the aqueous [NbO(OH)3(H2O)2] complex (distorted octahedral singlet complex) was studied in B3LYP-D4/C-PCM with no outer waters, where its d(Nb–O_oxo) equals 1.738 Å, its shortest Nb–OH bond length equals 1.953 Å, its greatest niobium–oxygen distance to coordinated OH⁻ equals 1.981 Å, its minimum Nb–O(H2O) bond distance equals 2.306 Å and its length of the longest niobium–water bond equals 2.452 Å. the monoanion [NbO(OH)4(H2O)]⁻ in water solution (distorted octahedral singlet complex) was studied in B3LYP-D4/C-PCM with no outer waters, where its d(Nb–O_oxo) equals 1.757 Å, its shortest Nb–OH bond length equals 1.982 Å, its greatest niobium–oxygen distance to coordinated OH⁻ equals 2.035 Å and its Nb–O distance to the aqua ligand equals 2.583 Å.